bare Ru(0001) surface, surface Ru atom (bonded to H and 9 Ru; level with the adsorbate-free surface's top heavy atom; one of 2 alike) beside reacted HCOOH (split into CHO2 (on Ru) and H (on Ru)), adsorbed at an areal density of 0.99/nm² | RPBE ΔSCF on r2SCAN+rVV10 geometries (remark: other products may be lower) | Fermi-referenced Ru 3d5/2 XPS binding energy calibrated to a single measured peak: 279.62 eV | ΔE_B(Ru 3d5/2) relative to the substrate line: -0.38 eV